caesium pertechnetate (CsTcO₄) [Pnma] by r²SCAN => mean onsite force constant of the cesium atoms 30 N/m, mean onsite force constant of the technetium atoms 1148 N/m, mean onsite force constant of the oxygen atoms 276 N/m
Ru₂ErBa₃O₉ [P6₃/mmc] by r²SCAN => rms vibrational amplitude of barium along a single axis at T = 0 K 0.038 Å, rms vibrational amplitude of erbium along a single axis at T = 0 K 0.028 Å, rms vibrational amplitude of ruthenium along a single axis at T = 0 K 0.030 Å, rms vibrational amplitude of oxygen along a single axis at T = 0 K 0.061 Å
TiMnIrGe [F-43m] by HSE => optical permittivity ε_opt 18.6, index of refraction 4.31, linear birefringence 0.000, reflectance in the transparent region below the gap 0.389, optical polarizability 10.8 Å³ per formula unit
Zn₃CdTe₄ [P4̄3m] by r2SCAN+rVV10 and r2SCAN (remark: signs depend on the cell's orientation) => e14 -0.01 C/m²
LN-type zinc metatitanate by r²SCAN => optical permittivity ε_opt 5.53, lattice contribution to the static dielectric constant 28.5, index of refraction 2.35, linear birefringence 0.144, reflectance in the transparent region below the gap 0.163, optical polarizability 7.36 Å³ per formula unit
Sn₃BaTe₄ [Cmmm], hole transport by r2SCAN with spin–orbit coupling (remark: The undoped crystal's own electrons and holes change the coefficient by 10 μV/K or more up to 10¹⁸ per cm³ at 600 K and up to 10¹⁹ at 900 K, and the second set's often at heavier doping and lower temperature too. Those values, of which some even have their sign reversed, hang on the gap, and on giving electrons and holes the same relaxation time. r2SCAN usually makes a gap too narrow. HSE06 gives these bands a gap of 0.41 eV) => Seebeck coefficient at 900 K and a carrier concentration of 1e+18 cm⁻³ -3 uV/K, Seebeck coefficient at 900 K and a carrier concentration of 1e+19 cm⁻³ 259 uV/K, Seebeck coefficient at 900 K and a carrier concentration of 1e+20 cm⁻³ 242 uV/K, Seebeck coefficient at 900 K and a carrier concentration of 1e+21 cm⁻³ 117 uV/K
IrSb₃S₆ [P2₁/m], temp. 300 K by r2SCAN+rVV10 => κL 2.3 W/mK, lattice thermal conductivity κ_pure of isotopically pure material 2.4 W/mK, lattice thermal conductivity including grain-boundary scattering (100 nm grains) 1.9 W/mK, lattice heat diffusivity 1.4 mm²/s, CV/V 1.68 MJ/(m³ K), heat-capacity-weighted anharmonic linewidth-to-frequency ratio in percent 2.8
Be₄CdTe₅ [I4̄m2], hole transport by r2SCAN with spin–orbit coupling => maximum PF/τ at 300 K with a Seebeck coefficient of at least 100 μV/K in magnitude 5.4 ×10¹⁰ W/(m K² s)
W₂AgYO₈ [C2/m] by r²SCAN => rms vibrational amplitude of silver along a single axis at T = 298 K 0.169 Å, rms vibrational amplitude of yttrium along a single axis at T = 298 K 0.073 Å, rms vibrational amplitude of tungsten along a single axis at T = 298 K 0.067 Å, rms vibrational amplitude of oxygen along a single axis at T = 298 K 0.090 Å
Pt₃Ba₂O₈ [C2/m], hole transport by HSE06 with spin–orbit coupling => Seebeck coefficient at 600 K and a carrier concentration of 1e+18 cm⁻³ 690 uV/K, Seebeck coefficient at 600 K and a carrier concentration of 1e+19 cm⁻³ 492 uV/K, Seebeck coefficient at 600 K and a carrier concentration of 1e+20 cm⁻³ 295 uV/K, Seebeck coefficient at 600 K and a carrier concentration of 1e+21 cm⁻³ 112 uV/K
K2TeS3 [P21/c], electrons by r2SCAN with spin–orbit coupling => Seebeck coefficient at 900 K and a carrier concentration of 1e+18 cm⁻³ -690 uV/K, Seebeck coefficient at 900 K and a carrier concentration of 1e+19 cm⁻³ -491 uV/K, Seebeck coefficient at 900 K and a carrier concentration of 1e+20 cm⁻³ -291 uV/K, Seebeck coefficient at 900 K and a carrier concentration of 1e+21 cm⁻³ -86 uV/K
Nb₃Sc₁₁O₂₄ [P1] by r²SCAN (remark: signs depend on the cell's orientation) => e31 -0.01 C/m², e32 -0.48 C/m², e33 -0.29 C/m², e34 0.42 C/m², e35 0.40 C/m², e36 -0.19 C/m²